First-principles data

| crystal | system | functional | remark | removal energy (at the easiest site found, with any ligands taken from the surface) [eV] |
|---|---|---|---|---|
| SiO2(0001) (α-quartz, initially bare, Si-O-Si terminated) after O → 2 F substitution at 4.9 sites/nm² | removal of one surface atom as SiF4(g), A = 1.44 nm² per surface cell | rev-vdW-DF2//r²SCAN+rVV10 | not checked against measurements; a rebuilt layer, which a real surface needn't reach; an upper bound | 5.58 |
| rearranged, fluorinated (10-10) surface of wurtzite ZnO with fluorine on it, after exchange of 1.5 oxygen atoms per square nanometer for 2 F each | removal of one surface atom as ZnF2(g), A = 1.34 nm² per surface cell | HSE06//r²SCAN+rVV10 | not checked against measurements; a rebuilt layer, which a real surface needn't reach; an upper bound | 2.52 |
| Ge(100) slab with Cl surface coverage of 1.6 atoms per square nanometre, built from the bare p(2×2) surface with buckled dimers | removal of one surface atom as GeCl2(g), A = 1.28 nm² per surface cell | RPBE//r²SCAN+rVV10 | not checked against measurements; an upper bound | 2.21 |
| initially bare Cu(100), after adsorbing 7.9 H per nm² | removal of one surface atom as Cu(g), 1.01 nm² cell | r²SCAN+rVV10 | not checked against measurements; a rebuilt layer, which a real surface needn't reach; an upper bound | 4.48 |
| Al(110) + 6.7 I/nm² (adsorbed on the bare surface) | removal of one surface atom as AlI(g), A = 0.90 nm² per surface cell | r²SCAN+rVV10 | not checked against measurements; an upper bound | 2.57 |
| 4H-SiC(0001), with one H on each top Si atom, after adsorbing 12.2 O per nm² | removal of one surface atom as CO2(g), 0.98 nm² cell | rev-vdW-DF2//r²SCAN+rVV10 | not checked against measurements; a rebuilt layer, which a real surface needn't reach; an upper bound; on the hexagonally stacked one of this polytype's two terraces | 8.25 |
| rearranged form of bare monoclinic HfO2(001), after adsorbing 11.4 HCl per nm² | removal of one surface atom as H2O(g), 1.05 nm² cell | r²SCAN+rVV10 | not checked against measurements; a rebuilt layer, which a real surface needn't reach; an upper bound | 1.00 |
| partially F-substituted Si(100)-(2×1) with one OH and one H per dimer and all OH on the same side of the row, 3.4 OH nm⁻² exchanged for F | removal of one surface atom as SiF(g), A = 1.18 nm² per surface cell | rev-vdW-DF2//r²SCAN+rVV10 | not checked against measurements; an upper bound | 5.75 |
| F/NH-terminated β-Si3N4(0001) (6.0 F/nm², 6.0 NH/nm²) after adsorption of 1.3 HF/nm² | removal of one surface atom as NH3(g), A = 1.50 nm² per surface cell | HSE06//r²SCAN+rVV10 | not checked against measurements; a rebuilt layer, which a real surface needn't reach; an upper bound | 1.01 |
| Ru(10-10) + 13.1 O/nm² (adsorbed on the bare surface) | removal of one surface atom as RuO4(g), A = 0.92 nm² per surface cell | rev-vdW-DF2//r²SCAN+rVV10 | not checked against measurements; an upper bound; r2SCAN+rVV10's magnetism here may be an artefact | 5.84 |
| reconstructed fluorinated rutile TiO2(110) surface with terminal and bridging F, after adsorption of 1.7 HF/nm² | removal of one surface atom as H2O(g), A = 1.15 nm² per surface cell | rev-vdW-DF2//r²SCAN+rVV10 | not checked against measurements; a rebuilt layer, which a real surface needn't reach; an upper bound; sensitive to the slab's thickness | 1.68 |
| initially bare Si0.5Ge0.5(100), with buckled dimers (p(2×2)), after adsorbing 8.2 Br per nm² | removal of one surface atom as GeBr4(g), 1.23 nm² cell | RPBE//r²SCAN+rVV10 | not checked against measurements; a rebuilt layer, which a real surface needn't reach; an upper bound; one random arrangement of the alloy | 1.25 |
| Mo(100) + 10.1 F/nm² (adsorbed on the bare surface) | removal of one surface atom as MoF4(g), A = 0.79 nm² per surface cell | RPBE//r²SCAN+rVV10 | not checked against measurements; an upper bound; r2SCAN+rVV10's magnetism here may be an artefact | 4.71 |
| clean AlN(10-10) surface after uptake of 13.0 F atoms/nm² | removal of one surface atom as AlF3(g), A = 0.93 nm² per surface cell | HSE06//r²SCAN+rVV10 | not checked against measurements; a rebuilt layer, which a real surface needn't reach; an upper bound; not fully relaxed | 2.59 |
| clean TiN(100) surface after uptake of 1.4 Br atoms/nm² | removal of one surface atom as TiBr(g), A = 0.71 nm² per surface cell | rev-vdW-DF2//r²SCAN+rVV10 | not checked against measurements; an upper bound | 8.24 |
| clean InP(110) surface after uptake of 10.9 H atoms/nm² | removal of one surface atom as InH2(g), A = 1.47 nm² per surface cell | rev-vdW-DF2//r²SCAN+rVV10 | not checked against measurements; a rebuilt layer, which a real surface needn't reach; an upper bound | 3.52 |